DFT results

Task: estimate the LDA result for CaMg2CdTe2Se2 in I4/mmm (remark: doubtful: the cell and its end members may not have kept one structure).
Answer: energy of mixing ΔE_mix (reference states: CaMg2CdSe4 and CaMg2CdTe4, both in space group I4/mmm) 29.90 meV/atom

Task: estimate the MS1 result for Mg4Y3Cu2 in C2/m (remark: doubtful).
Answer: density of states within about 0.2 eV of the Fermi energy 0.639 states/eV per atom

Task: estimate the OFR2 result for monoclinic Sr3Au4Al2 in C2/m, #12.
Answer: density of states within about 0.4 eV of the Fermi energy 0.544 states/eV per atom

Task: estimate the GGA-PBEsol result for Pt_Rh (site 2 of 4) in rhombohedral Ca3Rh8In in R3m, #160 (1 out of 32).
Answer: energy of substitution -0.99 eV